r²SCAN on HSE06 geometries gives Y on Hf's site in HfZrO4 in Pc (polar orthorhombic phase, Hf and Zr in alternate (001) planes, charge +1, spin 1, about C1 symmetry, nucleus: O with 2 Hf at 2.14 to 2.20 Å, 1 Zr at 2.32 Å and 1 O at 2.36 Å, with the most spin) (remark: a lower, rearranged state exists; the defect's images may have set the spin's place; in a test radical the isotropic part was over 25% off the all-electron value) an isotropic ¹⁷O hyperfine coupling a of -40.6 MHz and an axial ¹⁷O hyperfine coupling b (A∥ = a + 2b) of -43.7 MHz.